{"formula": "chalcopyrite CuAlTe₂", "xc": "r²SCAN", "density [g/cm3]": 5.21, "energy relative to competing phases [meV per atom]": -34, "measured": "density 5.5 g/cm³ (chalcopyrite)"}
{"formula": "ordered Mg₀.₂₅Hg₀.₂₅Zn₀.₅S", "sg": "No. 121", "xc": "r²SCAN", "net magnetic moment μ [μB per atom]": 0.0}
{"formula": "DyAl₂C₂", "sg": "No. 164", "xc": "r2SCAN, for the best-conducting or the mean polarisation", "photon energy at which the interband ε_2 reaches 1 for the best-conducting or the mean polarization [eV]": 1.23, "energy of the lowest-lying plasmon mode for the most conducting or the mean polarization [eV]": 2.02}
{"formula": "Sc₂Hg₂O", "sg": "No. 227", "case": "(211) surface", "xc": "r2SCAN+rVV10", "specific surface energy [J m⁻²]": 1.1}
{"formula": "Sr₃LaAgMn₂O₉", "sg": "No. 143", "xc": "Boltzmann equation in r2SCAN+U", "remark": "without scattering by spins", "lattice thermal conductivity anisotropy κ_max/κ_min at room temperature (r2SCAN+U, BTE)": 1.45, "lattice thermal conductivity along the least conductive direction at room temperature (BTE, r2SCAN+U) [W/(m·K)]": 1.70, "r2SCAN+U direction-averaged lattice thermal conductivity κ_L at room temperature [W/(m·K)]": 1.96}
{"formula": "KMgHF₂", "sg": "No. 164", "xc": "r2SCAN+rVV10", "K_0 [GPa]": 62}
{"formula": "FeCoNi₆", "sg": "No. 225", "xc": "r²SCAN", "atomic volume [Å3/atom]": 11}
{"formula": "Sb₅Se₈", "sg": "No. 216", "xc": "r2SCAN+rVV10, from the Fermi surface", "average Drude plasma frequency [eV]": 1.12}
{"formula": "PbNiMn₂O₆", "sg": "No. 148", "xc": "r2SCANh", "theoretical minimum direct energy gap [eV]": 3.13, "density [g/cm3]": 6.19, "energy relative to competing phases [meV per atom]": 12}
{"formula": "CsIn₅Te₈", "sg": "No. 3", "case": "temperature: 300", "xc": "derived from AMSET without the carriers' screening of phonons (r2SCAN's bands fitted to HSE06's, with spin-orbit coupling), and from the phonons' Boltzmann equation (r2SCAN+rVV10)", "peak p-type ZT at 600 K with the lattice thermal conductivity scaled from 300 K": 0.76}
{"formula": "ZnGeN₂", "sg": "No. 26", "xc": "HSE06 with spin-orbit coupling where it matters, over all directions", "electron band mass [m₀]": 0.22}
{"formula": "Ir₃AlGe₃", "sg": "No. 92", "xc": "HSE06", "theoretical bandgap energy [eV]": 0.6}
{"formula": "thoreaulite (SnTa₂O₆)", "case": "temperature: 300", "xc": "r²SCAN", "lattice thermal conductivity along the most conductive direction at room temperature (BTE, r2SCAN) [W/(m·K)]": 4.25, "directionally averaged lattice thermal conductivity κ_l at room temperature for a monoisotopic composition (Peierls–Boltzmann equation, r2SCAN) [W/(m·K)]": 3.21, "4ph scattering rate Γ_4ph normalised by the total rate for heat-carrying modes at room temperature (BTE with r2SCAN force constants) [%]": 17.1, "Λ_50 at room temperature (phonon BTE, r2SCAN) [nm]": 13.0, "BTE-calculated LTC along the a axis at room temperature using r2SCAN [W/(m·K)]": 2.76, "lattice thermal conductivity along the b axis at room temperature (BTE, r2SCAN) [W/(m·K)]": 2.79}
{"formula": "AgAlTe₂", "sg": "No. 122", "case": "temperature: 300", "xc": "GGA-PBEsol", "largest principal value of the PBEsol BTE lattice thermal conductivity tensor at room temperature [W/(m·K)]": 2.18, "average lattice thermal conductivity of the isotopically pure crystal at room temperature (BTE, PBEsol) [W/(m·K)]": 2.14, "four-phonon scattering fraction for heat-carrying phonons at room temperature (BTE, PBEsol) [%]": 26.2, "mean free path at which the normalised cumulative κ_ph reaches 0.5 at room temperature in PBEsol BTE calculations [nm]": 69.8, "lattice thermal conductivity along the a axis at room temperature from the Boltzmann transport equation with the PBEsol functional [W/(m·K)]": 2.18, "b-axis lattice thermal conductivity κ_lat at room temperature (PBEsol, phonon BTE) [W/(m·K)]": 2.18}
{"formula": "Li₆TaSe₄Br₃", "sg": "No. 146", "xc": "HSE06", "theoretical bandgap energy [eV]": 3.6}
{"formula": "Cu2HgSiTe2S2", "sg": "C2", "xc": "r²SCAN", "phonon thermal conductivity along the c axis at room temperature from r2SCAN Boltzmann transport calculations [W/(m·K)]": 1.59}